Al₀.₂₅Ga₀.₇₅N coherently grown on (0001)-oriented GaN, Ga atom (bonded to 3 N at 1.96 to 2.00 Å; 1.9 Å from the defect's centre; 0.9 Å into the Al0.25Ga0.75N from the interface at the N face (000-1) of GaN) at an N vacancy (charge 0; spin moment 1 μB; 1.6 Å into the Al0.25Ga0.75N from the interface at the N face (000-1) of GaN) in a stack | HSE06 ΔSCF (remark: atoms' shifts narrowly missed their lab check; one small model of the interface; the alloy is an ordered stand-in; the mean of any spin-split line; includes this model's interface dipole) | Ga 2p core-level shift (CLS) from the mean binding energy inside the GaN in the absence of the defect -0.28 eV
bare W(110), surface W atom (bonded to 10 W, and to N of the adsorbate; 0.1 Å above the adsorbate-free surface's top heavy atom) beside intact adsorbed trimethyl(pyrrolidino)silane, coverage 0.88 per nm² | r2SCAN+rVV10 | shortest W–W bond length 2.75 angstrom | length of the longest tungsten–tungsten bond 3.20 angstrom | distance from surface W to the bonded N atom of the adsorbate 2.48 angstrom
amorphous indium gallium zinc oxide with an atomic ratio of In:Ga:Zn = 1:3:2, Zn atom (neighbours O at 1.92, 1.97, 2.00 and 2.20 Å; nearest metal Ga at 2.89 Å; 2.12 Å from the defect) at an O vacancy (charge +2; the missing O was bonded to 2 Ga and 1 Zn; nearest metals Ga at 1.9 Å, Zn at 2.1 Å, Ga at 2.6 Å, Ga at 3.2 Å and Zn at 3.3 Å) | r2SCAN meta-GGA (remark: not checked against measurements; a learned potential made the glass; without the cell's charged background, about 0.2 eV higher per unit of positive charge; with the core hole its sign may differ) | initial-state contribution to the Zn 1s binding energy shift from the average over Zn atoms in the defect-free film 0.81 eV | defect-induced initial-state shift in the Zn 1s binding energy of the same atom 0.88 eV
monoclinic HfO2 in P21/c, interstitial W, net spin 1 μB at charge -1 and 0 μB at charge -2 | HSE06 + one-dimensional multiphonon theory (remark: the carrier changes its orbital on the way; such values missed their lab check badly, and real capture can be far faster) | direct MPE electron capture cross section at 300 K (initial charge -1) 2.9e-17 cm² | direct MPE electron capture cross section at 150 K (initial charge -1) 2.9e-18 cm² | direct MPE electron capture cross section at 450 K (initial charge -1) 8.2e-17 cm² | electron trapping coefficient at 300 K via direct multiphonon emission, trap charge state -1 prior to capture 2.7e-10 cm³/s | Ea of the electron capture cross section around 300 K, defect initially in charge state -1 0.07 eV
cleavage of adsorbed CH₃CH(CH₃)OH to adsorbed CH₃CH(CH₃)O plus adsorbed H on Mo(110) precovered to 1.1 PhMe per nm², periodic surface cell of 1.75 square nanometres | RPBE//rev-vdW-DF2 | forward barrier Ea,fwd, referenced to the adsorbed reactant 0.41 eV
reactant complex of the gas-phase ligand exchange Nb((CH3)3CN)(N(CH3)2)3 + BCl3 → Nb((CH3)3CN)(N(CH3)2)2Cl + BCl2N(CH3)2, multiplicity: singlet | ωB97M-V//ωB97X-D3(BJ) (remark: not checked against measurements) | relative enthalpy at 298 K (vs. separated reactants) -175.0 kJ mol⁻¹
amorphous indium gallium zinc oxide with an atomic ratio of In:Ga:Zn = 2:1:3, In atom (with a share of the trapped electrons; neighbours O at 2.09, 2.14, 2.16 and 2.54 Å; nearest metal Zn at 2.52 Å; 1.72 Å from the defect) at an O vacancy (charge 0; the missing O was bonded to 3 In and 1 Zn; nearest metals In at 1.7 Å, Zn at 1.9 Å, In at 2.5 Å, In at 2.6 Å and In at 3.2 Å) | HSE06 on r2SCAN geometries (remark: such values missed their lab check, which had only other elements; a learned potential made the glass; includes a lasting rearrangement of the glass) | ¹¹⁵In nuclear quadrupole coupling constant (C_Q) 414 MHz | quadrupolar asymmetry parameter ηQ 0.51
gaseous Co(CO)2(NO), name: dicarbonyl(nitrosyl)cobalt | binary-encounter-Bethe (BEB) theory on Hartree-Fock orbitals with an ωB97M-V threshold (remark: not checked against measurements; its ionization threshold is unsure; spin-contaminated) | electron-impact TICS at 8 eV 0.0315 Å² | electron-impact TICS at 10 eV 0.475 Å² | electron-impact TICS at 12 eV 0.895 Å² | electron-impact TICS at 15 eV 1.49 Å² | electron-impact TICS at 20 eV 2.78 Å² | electron-impact TICS at 30 eV 5.82 Å²
surface reaction Hf(NH₃)Br_ads → Hf(NH₃)_ads + Br_ads on HfN(100), Hf/N termination | harmonic transition-state theory on rev-vdW-DF2 (remark: this method missed its lab check on barriers) | log10 of the forward rate coefficient in s⁻¹ at 200 °C 6.7 | log10 of the forward rate coefficient in s⁻¹ at 300 °C 7.6 | log10 of the forward rate coefficient in s⁻¹ at 400 °C 8.3
cubic yttrium sesquioxide in Ia3̄, diffusion of interstitial vanadium, path: the lowest for long-range travel, charge +2 | HSE06 hybrid DFT (remark: not checked against measurements) | migration energy ΔEm 2.42 eV | activation volume for migration (positive when the barrier increases with pressure) 4.8 Å^3
interstitial H in the GeO₂/Ge(001) interface region, 0.3 Å deep in the amorphous GeO₂ measured from interface #2, number of O bonds 1 for charge +1 e and 1 for charge -1 e | r2SCAN meta-GGA (remark: one site in one model; a metastable level in HSE06; includes a wider rearrangement of the stack; the H stays a proton, with its electrons on the stack's own atoms; the same calculation in HSE06 missed its lab check) | trap energy ET − EV for the 0/-1 transition, referenced to the Ge valence band 0.17 eV
unsupported 6-cation-layer HfO₂ (001) slab cleaved from the monoclinic P21/c phase, 2×1 cell, bare, 2 Lu on Hf sites and 1 O vacancy per 53 Å² cell, dopants in the middle layers | one-shot HSE06 on r2SCAN+rVV10 orbitals and geometries (remark: not checked against measurements; the k-mesh can miss a band edge; 4f levels left out) | ionization energy of the surface with the higher vacuum level 8.18 eV | depth of the valence band maximum below the lower of the two surface vacuum levels 7.99 eV | electron affinity χ on the side with the higher vacuum level 3.31 eV | electron affinity of the surface with the lower vacuum level 3.13 eV | calculated band-gap energy (counting any surface states) 4.86 eV
zircon-type ZrSiO₄, nitrogen-for-oxygen substitution, N↑ − N↓ equivalent to 0 μB at q = +5 and 1 μB at q = +4, higher-lying local minimum at q = +4 | DD-r2SCAN (remark: it has rearranged away from the named sites; the same atoms are lower as another defect; an unsure charge correction) | offset ΔQ of the potential energy curve minima for charge states +5 and +4 9.65 amu^½ Å | max. atomic displacement, +5/+4 1.32 angstrom
hydroxylated α-cristobalite SiO₂(101) (single silanols, 4.9 OH/nm²), band of the Ti-O stretch of O bonded to Hf and Ti (one mode per cell) at the reacting site after the step Hf-O-H* + Ti(OMe)4 → Hf-O-Ti(OMe)3* + MeOH (earlier: HfCl4 binds at O-H and loses Cl as HCl, then H2O replaces the grafted group's Cl with OH, releasing HCl (three times)), slab model with a cell area of 1.6 nm² | rev-vdW-DF2 (remark: such values missed their lab check in r2SCAN+rVV10; the product may have lower forms; less sure, as it couples to atoms that were held) | harmonic wavenumber 756 cm-1
Mo3Si in Pm-3n, Ta on Mo's site | RPBE on r2SCAN geometries (remark: not checked against measurements) | solution energy of Ta relative to bulk Ta and bulk Mo -0.18 eV
HfSiO4 in I41/amd, Al on Si's site next to F on O's site, charge +1, spin 1/2, about C1 symmetry, nucleus: Hf with 8 O at 2.05 to 2.29 Å, 2.2 Å from the atom with the most spin | r2SCAN on HSE06 geometries (remark: the isotropic part lacks core polarization) | isotropic component of the ¹⁷⁷Hf hyperfine tensor -12.6 MHz | ¹⁷⁷Hf anisotropic hyperfine parameter b (A∥ = a + 2b) -0.59 MHz
one additional He atom incorporated in an amorphous Ta₂N matrix, mean over cells, most stable site half filled in equilibrium with ideal He gas | PBEsol on rescaled r2SCAN geometries (remark: not checked against measurements; a cell of the glass isn't fully settled; a most stable site has a host atom moved to another place, and a lower one may have been missed; a learned potential made the glass) | log₁₀(P_gas/1 bar) at T = 25 °C 29.0 | log₁₀(P_gas/1 bar) at T = 100 °C 24.4 | log₁₀(P_gas/1 bar) at T = 400 °C 16.2
amorphous indium gallium zinc oxide with an atomic ratio of In:Ga:Zn = 2:1:1, O atom (of a hydroxyl; neighbours Ga at 1.89 Å (which has 4 O), In at 2.22 Å (6 O); H at 0.966 Å; 0.97 Å from the defect) at interstitial H (charge +1; as a hydroxyl; nearest metals Ga at 2.5 Å, In at 2.7 Å, In at 3.0 Å, In at 3.3 Å and Zn at 3.5 Å), broadened by 1 eV, energy scale aligned to the experimental peak of ZnO | r2SCAN with half a core hole (remark: such values missed their lab check; a learned potential made the glass) | O K-edge absorption onset at a cross section of 0.25 Mb 534.32 eV | centroid energy of the O K-edge absorption spectrum between 528 and 548 eV 540.15 eV | energy position of peak 1 of 2 in the O K-edge X-ray absorption near-edge structure 536.4 eV | photon energy of O K-edge absorption peak 2 of 2 540.8 eV
amorphous ternary oxide containing gallium and zinc in a mole ratio of 2 to 1, O atom (bonded to 2 Ga and 1 Zn; 3.51 Å from the defect) at interstitial H (charge +1; as a hydroxyl; nearest metals Zn at 2.3 Å, Ga at 2.4 Å, Ga at 2.9 Å, Zn at 3.0 Å and Ga at 3.1 Å) | r2SCAN meta-GGA (remark: not checked against measurements; a learned potential made the glass; includes a lasting rearrangement of the glass; without the cell's charged background, about 0.2 eV higher per unit of positive charge; with the core hole its sign may differ) | initial-state contribution to the O 1s binding energy shift from the average over O atoms in the defect-free film 0.11 eV | defect-induced initial-state shift in the O 1s binding energy of the same atom -0.06 eV
Si₂N₂O/Si(001), N vacancy (charge +1; 2.7 Å into the amorphous Si2N2O from the interface; nearest its centre are O at 0.7 Å, Si at 1.9 Å and Si at 1.9 Å) in a stack | PBEsol on HSE06 geometries (remark: atoms' shifts narrowly missed their lab check; one small model of the interface; atoms move off their sites) | defect-induced initial-state ΔEB(Si 2p) for one atom at a distance of 3.4 Å from the defect center 0.50 eV | defect-induced initial-state ΔEB(Si 2p) for one atom at a distance of 3.5 Å from the defect center 0.41 eV | defect-induced initial-state ΔEB(N 1s) for one atom at a distance of 3.5 Å from the defect center 0.61 eV
ZrO2 in Pca21, polar orthorhombic structure, axes b < c < a, in shear on (001) along [010], other stresses relaxed | HSE06 on r2SCAN geometries (remark: the same calculation in r2SCAN missed its lab check) | estimated ideal shear strength (ISS) at the peak strain from r2SCAN 7.57 GPa
substrate-free Hf₀.₅Zr₀.₅O₂ film 6 cation layers thick, cut parallel to the (110) plane of the tetragonal P42/nmc crystal, alternating Hf/Zr planes, coverage of 2 O_ads (peroxo) per 26 Å² per side, indexed to a 3.6 × 3.6 × 5.2 Å cell | one-shot HSE06 on r2SCAN+rVV10 orbitals and geometries (remark: not checked against measurements; it may have no barrier to the lower form; only metastable; the k-mesh can miss a band edge) | mean electron affinity of the two faces 3.22 eV
TiSi(210) slab with one Ga atom substituted at the Ti site 5.1 Å below its Si/Ti-terminated surface, axes labelled so that b < c < a | rev-vdW-DF2 (remark: this method missed its lab check on pure metals) | E_form(Ga_Ti) with respect to GaH₃(g) − 3/2 H₂(g) and solid Ti 2.06 eV
cyclo[CCHCH₂CH₂CHCHCHCH]* → cyclo[CCHCH₂CHCHCHCHCH]* + H* on Al/Cu-terminated θ-CuAl₂(101) | RPBE//rev-vdW-DF2 (remark: the barrier may be too low, as DFT didn't follow the whole path) | forward barrier Ea,fwd, referenced to the adsorbed reactant 1.42 eV